First-principles data

* Si_Ti-doped cubic SrTiO3 (Pm-3m) at 6.25% Ti-site occupancy (1.0×10^21 cm^-3), non-SOC calculation, ordered array of neutral impurities, host at its undoped r2SCAN lattice constants: TASK on r2SCAN geometries (remark: the same calculation in HSE06 missed its lab check) calculated change in E_g with doping (host-like valence edge to host-like conduction edge) -0.043 eV
* hexagonal InN (P63mc) with Sn substituting for 6.25% of the In atoms (2.0×10²¹ cm⁻³), non-SOC calculation, ordered array of neutral impurities, host at its undoped r2SCAN lattice constants: LAK on r2SCAN geometries (remark: the same calculation in HSE06 missed its lab check) calculated change in E_g with doping (host-like valence edge to host-like conduction edge) -0.132 eV